Task: estimate the r²SCAN result for K$_{7}$Au$_{5}$Sb$_{4}$O$_{16}$ (space group P2, no. 3).
Answer: formation energy -1.3 eV per atom